DFT results

Crystal & Symmetry & Case & Method & Remark & Result \\
\hline
CuAl$_2$ & #140 & randomly distributed F interstitials, 6.2 defects per 100 lattice sites & r²SCAN on PBEsol geometries & - & rough share of the projected density of states at the Fermi level (on Cu) 54 %; rough share of the projected density of states at the Fermi level (on Al) 45 %; rough share of the projected density of states at the Fermi level (on F) 1 % \\
the aqueous cleavage of the Si-N bond of Si(CH3)2(NH2)-NHSiH3 (a cluster model of SiCN) by water (helped by NH3) & - & 3 further explicit waters, etchant at 1 mol/L, associative path & r²SCAN-D4/SMD//B3LYP-D4 & this method missed its lab check; the change with temperature is unreliable; ωB97M-V's Si-N barriers are far below those from measured etch rates & log10 of the Eyring rate per bond in s⁻¹ (80 °C, 1 mol/L of etchant) -0.5 \\
m-HfO$_2$(001)/a-SiO$_2$ heterostructure & - & O atom (bonded to 1 O at 1.44 Å, 1 Hf at 2.06 Å and 1 Y at 2.44 Å; bonded to the added Y; 0.6 Å into the monoclinic HfO2 from the interface) at Y on Hf's site (charge +1; 1.0 Å into the monoclinic HfO2 from the interface) in a stack & HSE06 ΔSCF & atoms' shifts narrowly missed their lab check; one small model of the interface & core-level O 1s binding-energy shift (relative to the mean line inside the monoclinic HfO2 without the defect) 2.64 eV \\
decomposition of surface-bound (CH3)2NNH2 to surface-bound CH3N(CH2)NH2 and H on Ru(0001) with 11.8 coadsorbed F atoms per nm² & - & slab cell with a surface area of 1.02 nm² & RPBE//rev-vdW-DF2 & the barrier may be too high, as the path starts above the reactants' lowest state; any barrier to entering the layer is left out & energy of the transition state relative to the gas-phase reactant 0.70 eV \\
cubic BN & - & hydrogen–hydrogen complex (H$_\text{i}$–H$_\text{i}$), charge +1, spin 1/2, about C3v symmetry, nucleus: N with 4 B at 1.56 to 1.61 Å and 1 H at 1.68 Å, 1.68 Å from the atom with the most spin, mean of 3 alike & HSE06 & this charge is never the stable one & principal ¹⁴N hyperfine value (smallest in size) 11.6 MHz; principal ¹⁴N hyperfine value (middle in size) 11.8 MHz; principal ¹⁴N hyperfine value (largest in size) 23.5 MHz; core-polarization part of the isotropic ¹⁴N hyperfine coupling -3.34 MHz \\
CH$_3$CH$_2$OH* → CH$_3$CH$_2$O* + H* on Ir(111) precovered with 2.9 PF$_3$/nm² & - & A = 1.03 nm² & rev-vdW-DF2 & not checked against measurements & reaction energy (each species adsorbed separately) 0.20 eV \\
interstitial O near the interface of Al2O3 on 4H-SiC(0001) & - & 5.2 Å into the amorphous Al2O3 from interface 2, the C face, (000-1), of 4H-SiC against Al2O3, bonded to 2 Al at charge 0, bonded to 3 Al at charge -2 & r²SCAN & one site in one model; one charge is only metastable; the defect moves or rebonds away from this site; its depth differs with its charge; the same calculation in HSE06 missed its lab check & transition level above valence band of 4H-SiC (0/-2) -0.26 eV \\
amorphous mixed oxide of indium, gallium and zinc in the atomic proportions 2:1:3 & - & O atom (bonded to 1 In, 1 Ga and 1 Zn; 3.81 Å from the defect) at an O vacancy (charge 0; the missing O was bonded to 3 In and 1 Zn; nearest metals Zn at 1.9 Å, In at 1.9 Å, In at 2.1 Å, In at 2.3 Å and Ga at 3.3 Å) & LAK on r²SCAN geometries & such values missed their lab check; a learned potential made the glass & quadrupole coupling C_Q of ¹⁷O 4.76 MHz \\